formula; system; theory; remark; dissociation energy at 0 K [eV]
gas-phase dissociation GaMe2(hmds)⁻ → GaMe2 + hmds⁻; hmds: bis(trimethylsilyl)amido; ωB97M-V//ωB97X-D3(BJ); not checked against measurements; 1.68
ZnH(NiPr2)⁺ → ZnH + NiPr2⁺ (rearranged), gas phase; -; ωB97M-V//ωB97X-D3(BJ); not checked against measurements; 0.47